First-principles data

Q: What does PBEsol ΔSCF on r2SCAN+rVV10 geometries give for a surface Hf atom (bonded to 5 O and F, and to Cl of the adsorbate; 3.4 Å below the adsorbate-free surface's top heavy atom) beside intact adsorbed SiMe3Cl on F/a-HfO2 at 6.7 F atoms nm⁻² (θ = 0.84 nm⁻²) (remark: its lab check passed, but had no case like this; one small patch, and a learned potential made the glass; the surface is metastable, as it has a lower form; less sure for a transition metal in a compound)?
A: The XPS chemical shift of Hf 4f7/2 from the substrate component is 0.64 eV.